Simulation summary

Crystal; Space group; Case; Method; Remark; Result
Bi4Si3O12; #220; uniaxial strain ∥ [001]: -1.6%; PET-MAD-S 1.6 (machine-learned potential); -; "strain energy 1.564 meV/atom; axial stress under uniaxial loading (tensile positive) -2.181 GPa"
CSi2; #12; biaxial ε_∥ = -2.4%, (100) plane; r²SCAN; doubtful: it includes the strain energy of another functional's geometry; strain energy 10.58 meV/atom
TiAlNb5Ru7; Amm2; +2% uniaxial strain along [010]; GGA-PBE; -; "strain energy 4.424 meV/atom; axial stress under uniaxial loading (tensile positive) 4.227 GPa"
Na4SSe; #123; biaxial ε_∥ = -1%, (001) plane; r2SCAN+D3(BJ); -; "strain energy 1.089 meV/atom; average in-plane normal stress (+ tensile, − compressive) -0.625 GPa"
WMoGeSi3; #38; biaxial ε_∥ = +1%, (100) plane; GGA-PBEsol; -; "strain energy 4.447 meV/atom; average in-plane normal stress (+ tensile, − compressive) 5.148 GPa"
BaSr2Nb3O9; #123; biaxial ε_∥ = +2.4%, (110) plane; GGA-PBE; doubtful; strain energy 13.58 meV/atom
Fe2CoNi; #123; uniaxial strain ∥ [100]: -0.75%; MEAM (force field); -; "strain energy 0.063 meV/atom; axial stress under uniaxial loading (tensile positive) -0.234 GPa"
WMo2Si6; #21; uniaxial strain ∥ [010]: -4.5%; GGA-PBE; -; "strain energy 37.11 meV/atom; axial stress under uniaxial loading (tensile positive) -20.66 GPa"
W2MoO9; #164; uniaxial strain ∥ [0001]: +0.8%; CHGNet 0.3.0 (machine-learned potential); -; "strain energy 0.399 meV/atom; axial stress under uniaxial loading (tensile positive) 1.078 GPa"
NaMgVO4; #63; uniaxial strain ∥ [001]: -1%; PET-OMAD-S (machine-learned potential); -; "strain energy 0.492 meV/atom; axial stress under uniaxial loading (tensile positive) -1.366 GPa"
MgZn7O8; #6; uniaxial strain ∥ [010]: -1.6%; PET-OMat-S (machine-learned potential); -; "strain energy 1.195 meV/atom; axial stress under uniaxial loading (tensile positive) -1.986 GPa"
Mg2AgSn2; #141; biaxial ε_∥ = +1.5%, (100) plane; SevenNet-l3i5 (machine-learned potential); -; "strain energy 1.615 meV/atom; average in-plane normal stress (+ tensile, − compressive) 0.715 GPa"
Cd2ZnTe3; P3m1; -2.4% biaxial strain in the (0001) plane; PET-OMat-S (machine-learned potential); -; "strain energy 8.894 meV/atom; average in-plane normal stress (+ tensile, − compressive) -1.776 GPa"
Pd3Ru2PtSi3; Amm2; +2% biaxial strain in the (001) plane, other dimensions held; MACE-MPA-0 (machine-learned potential); -; "strain energy 13.61 meV/atom; average in-plane normal stress (+ tensile, − compressive) 7.338 GPa"
α-quartz SiO2; -; biaxial ε_∥ = -1.5%, (11-20) plane; Tersoff (force field); -; "strain energy 2.213 meV/atom; average in-plane normal stress (+ tensile, − compressive) -1.746 GPa"
TaNb2P3; #8; uniaxial strain ∥ [010]: -3%; MACE-MPA-0+D3(BJ) (machine-learned potential); -; "strain energy 14.63 meV/atom; axial stress under uniaxial loading (tensile positive) -10.35 GPa"